Computed values

initially unpassivated, dimerized silicon (100) in the buckled p(2×2) structure, after adsorbing 1.7 sulfur atoms per nm², 1.18 nm² cell
functional: r2SCAN+rVV10
Q_Bader (mean) of added S bound to 2 Si: -1.26 e
mean S-Si bond distance for added S coordinated to 2 Si: 2.168 Å

zircon-type ZrSiO4, N_O defect, net spin 1 μB at charge +4 and 2 μB at charge +3
functional: HISS
remark: it has rearranged away from the named sites; the same atoms are lower as another defect; one charge is never the lowest (negative U); one vibration describes it poorly; such values missed their lab check
electron–phonon coupling strength (Huang–Rhys factor) in charge state +4, from the geometry of charge state +3: 67
effective vibrational quantum ħΩ at charge +4 along the generalized coordinate Q between charge states +4 and +3: 67 meV
electron–phonon coupling strength (Huang–Rhys factor) in charge state +3, from the geometry of charge state +4: 6.5
effective vibrational quantum ħΩ at charge +3 along the generalized coordinate Q between charge states +4 and +3: 58 meV
photoluminescence linewidth at 0 K for recombination of a conduction-band electron with the defect in charge state +4: 0.42 eV

CoFe (equiatomic iron-cobalt) in #221, in tension along [111], other stresses relaxed
functional: DFT (PBEsol)
remark: past the first instability in PBEsol
elastic strain energy per atom under a tensile strain of 20%: 263.6 meV per atom
elastic strain energy per atom under a tensile strain of 22.5%: 311.1 meV per atom
elastic strain energy per atom under a tensile strain of 25%: 358.7 meV per atom
elastic strain energy per atom under a tensile strain of 27.5%: 405.9 meV per atom
elastic strain energy per atom under a tensile strain of 30%: 452.6 meV per atom
elastic strain energy per atom under a tensile strain of 32.5%: 498.4 meV per atom

inverse spinel zinc orthostannate in #91, Mo_i defect
functional: G0W0 from r2SCAN + r2SCAN relaxation energies
remark: a lower state may be missing; less sure for a partly filled d or f shell; an unsure finite-size correction; a charge may not be stable; the host's gap may be too narrow; not converged with the cell's size; not checked against measurements
ε(6+/5+) − Ev: 1.05 eV

A-lanthana, (Va_O–Si_La) defect complex, charge +2, at a 6-fold site of O, C1 but nearly Cs symmetry, local vibrational mode: the highest of 4
functional: r2SCAN meta-GGA
remark: its lab check passed, but had no case like this
vibrational frequency in the harmonic approximation: 856 1/cm
harmonic wavenumber for ²⁸Si → ³⁰Si isotopic substitution at the Si atom of the defect: 842 1/cm

bare Co(0001) surface, reaction O2 → O* + O* (dissociative adsorption), 0.84 nm² cell
functional: r2SCAN+rVV10
remark: not checked against measurements
adsorption energy of the reactant before it reacts (negative values mean binding): -1.97 eV
reaction energy relative to the separated reactants: -5.40 eV

a-InGaZnO4 (6.9 OH/nm²), band of the rock of CH3 bonded to Si (mixed with the antisymmetric Si-C stretch of CH3 bonded to Si; the 3rd highest in wavenumber of 3 such; one mode per cell) at the reacting site before the step O-H* + O-SiMe2(NMe2)* → (O)2SiMe2* + HNMe2 (earlier: SiMe2(NMe2)2 binds at O-H and loses NMe2 as HNMe2), 1.2 nm² cell
functional: r2SCAN+rVV10
remark: such values missed their lab check in r2SCAN+rVV10; one small patch, and a learned potential made the glass
vibrational frequency in the harmonic approximation: 682 1/cm
harmonic band position after H → D exchange: 544 1/cm

sandwich of non-crystalline SiO2 between TiN(001) slabs (oxygen content raised by 1.7 atoms per nm²), Si atom (bonded to 3 O at 1.62 to 1.68 Å and 1 Si at 2.46 Å; 1.4 Å from the defect's centre; 3.5 Å into the amorphous SiO2 from the electrode's outer plane) at an O vacancy (3.9 Å into the amorphous SiO2 from the electrode's outer plane) in a stack
functional: PBEsol ΔSCF on r2SCAN geometries
remark: atoms' shifts narrowly missed their lab check; one small model of the interface; the oxide's binding energies are probably too high
Si 2p core-electron binding energy (CEBE) from the Fermi level, with one-line calibration to experiment: 102.29 eV

zinc blende indium(III) phosphide, (Si_In–O_P) defect complex, charge +1, spin 1/2, about Cs symmetry, nucleus: Si with 1 O at 1.62 Å and 3 P at 2.30 to 2.37 Å, part of the defect, 4.22 Å from the atom with the most spin
functional: PBEsol on HSE06 geometries
remark: this charge is never the stable one
spin-up minus spin-down electron count in the atom's Voronoi cell: 0.015 electrons

HfZrO4 (HZO) in #65, Be_Hf defect, with the pure elements as reservoirs
functional: HSE06 hybrid DFT
remark: a hybrid suits this metal reservoir poorly; not checked against measurements
defect formation enthalpy with the Fermi energy at midgap: 5.99 eV
favoured charge state with the Fermi energy at the middle of the band gap: -2 e
defect formation energy ΔHD,q (q = -2, EF = EV): 11.35 eV

α-cristobalite SiO2(101) surface with 4.9 single silanol groups per nm², band of the O-H stretch of OH bonded to Si (one mode per cell) at the reacting site after the step Mg-O-H* + HfCl4 → Mg-O-HfCl3* + HCl (earlier: MgCp2 binds at O-H and loses Cp as CpH, then H2O replaces the grafted group's Cp with OH, releasing CpH), 1.6 nm² cell
functional: rev-vdW-DF2
remark: the product may have lower forms
average bond length for the stretching mode: 0.971 Å

amorphous gallium zinc oxide with an atomic Ga:Zn ratio of 1:1, Zn atom (neighbours O at 1.87, 1.92, 2.02 and 2.08 Å; nearest metal Zn at 2.69 Å; 2.59 Å from the defect) at interstitial H (charge +1; as a hydroxyl; nearest metals Zn at 2.3 Å, Zn at 2.4 Å, Zn at 2.4 Å, Zn at 2.6 Å and Ga at 3.6 Å)
functional: LAK on r2SCAN geometries
remark: such values missed their lab check; a learned potential made the glass
C_Q(⁶⁷Zn): 20.5 MHz
electric field gradient asymmetry parameter: 0.79

gas-phase dissociative electron attachment e⁻ + Sn(nBu)Cl2 → Sn(nBu)Cl + Cl⁻
functional: CCSD(T)//ωB97X-D3(BJ)
remark: not checked against measurements
thermodynamic threshold energy at 0 K: -1.03 eV

non-crystalline ZnSnO3, reaction Sn-O + H2 → Sn-H + H-O of one molecule with one Sn-O bond, at one 1.96 Å bond picked for a low transition state, with the attacked Sn bonded to 5 O, and the leaving O to 2 Zn and 1 Sn at angles of 104° and 124° to the bond
functional: PBE0-D3(BJ) on r2SCAN+rVV10 geometries
remark: not checked against measurements; a learned potential made the glass; the search is unsure in glasses with a metal; the energy may include a settling of the glass
E(pre-reaction complex) − E(empty glass) − E(free molecule): 0.67 eV

a Ge dangling bond (backed by three Ge) with Sb in place of the Ge near the interface of GeO2 on Ge(001), 1.4 Å into the Ge from interface 2
functional: HSE06 hybrid DFT
remark: one site in one model
spin-only total magnetic moment of the supercell, charge state 0: 0.00 Bohr magnetons
shortest bond length of the Sb atom, to Ge, charge state 0: 2.655 Å
IAO charge of the Sb atom, charge state 0: 0.28 e

bare anatase TiO2(101), Si atom (bonded to 3 C and Cl) of intact adsorbed SiMe3Cl, coverage 0.86 per nm²
functional: r2SCAN on r2SCAN+rVV10 geometries
remark: at best metastable, as a reacted form is lower
net Bader charge of the silicon atom in the ground state: 2.79 e
final-state Bader charge of Si, including the core-hole charge: 1.87 e
number of electrons gained by the adsorbate on core-hole formation from Bader analysis, which overestimates the charge transfer: 0.08

bilayer of MoSiGeN4 (N-Si-N-Mo-N-Ge-N from the bottom) on MoSiGeN4 (N-Ge-N-Mo-N-Si-N from the bottom) sliding from AbBcBbA BaAcAaB to AbBcBbA CbBaBbC stacking, sites lettered from the bottom, anions in capitals
functional: optB86b-vdW
remark: not checked against measurements
fixed lattice constant (a = a_monolayer): 2.953 Å
peak interlayer shear stress (out of AbBcBbA BaAcAaB stacking): 1301 MPa

the aqueous cleavage of the Si-N bond of SiF3-NHBH2 (a cluster model of SiBN) by HF with H3O⁺, 3 further explicit waters, etchant at 1 mol/L, its parts already together, associative path
functional: ωB97M-V/SMD//B3LYP-D4
remark: this method missed its lab check; ωB97M-V's Si-N barriers are far below those from measured etch rates
activation free energy at 25 °C (largest rise from the reactants or any earlier minimum): 56.7 kJ mol⁻¹
log10 of the Eyring rate constant per bond (s⁻¹) at 25 °C and 1 M preassociated etchant: 2.9

the aqueous cleavage of the Si-O bond of Si(OH)2-O in the ring Si(OH)2O(SiH2O)4 (a cluster model of SiO2) by H3PO4, 3 further explicit waters, etchant at 1 mol/L, associative path
functional: PBE0-D3(BJ)/SMD//B3LYP-D4
remark: this method missed its lab check
relative Gibbs energy of intermediate 1 (adduct, 25 °C, separated reactants = 0): 41.4 kJ mol⁻¹

amorphous gallium zinc oxide with an atomic Ga:Zn ratio of 5:1, Ga atom (with a share of the trapped electrons; neighbours O at 1.87, 1.90 and 1.91 Å; nearest metal Ga at 2.65 Å; 1.56 Å from the defect) at an O vacancy (charge 0; the missing O was bonded to 3 Ga; nearest metals Ga at 1.5 Å, Ga at 1.6 Å, Ga at 2.2 Å, Ga at 3.1 Å and Zn at 3.5 Å)
functional: r2SCAN meta-GGA
remark: such values missed their lab check; a learned potential made the glass
C_Q (e²qQ/h) of ⁷¹Ga: -16.3 MHz
electric field gradient asymmetry parameter: 0.68

pristine TiN(100) surface, etch step *NH2 + *NH → *N + NH3(g) (NH3 forming from NH2 and a neighbouring NH; once the site has reacted with 3 HBr), 1.16 nm² cell
functional: rev-vdW-DF2//r2SCAN+rVV10
remark: not checked against measurements; its electronic state is in doubt; the reference surface relaxed to a lower form
ΔE_des of the gaseous product: 1.10 eV

AlN(10-10) (one NH2 per top Al, one H per top N) after HCl adsorption of 8.6 nm⁻², removal of one surface atom as AlCl3(g), 0.93 nm² cell
functional: HSE06//r2SCAN+rVV10
remark: not checked against measurements; a rebuilt layer, which a real surface needn't reach; an upper bound
lowest removal energy found among the sites, with any ligands supplied by the surface: 2.87 eV

Zn at the Σ11 (332)[1-10] symmetric tilt grain boundary in bcc Mo, substituting for Mo, 1.07 solute atoms per nm²
functional: r2SCAN + Landauer transport
remark: this method missed its lab check on pure metals' clean boundaries; may not be converged
excess specific resistance relative to the clean boundary: -0.083 fΩ m²
RA: 0.831 fΩ m²
average probability of electron reflection: 50.0 %
area-normalized Landauer conductance: 0.6017 ×10¹⁵ S/m²

clean (001)-oriented C54 TiSi2 surface, Cl atom (bonded to Si) of intact adsorbed SiH3Cl, coverage 0.64 per nm²
functional: PBEsol ΔSCF on r2SCAN+rVV10 geometries
remark: not checked against measurements; the thin slab distorts; the surface is metastable, as it has a lower form; at best metastable, as a reacted form is lower
Cl 2p3/2 BE shift (after adding the work function of the surface without adsorbates, reference: Cl attached to Si in SiH3Cl vapor): -3.68 eV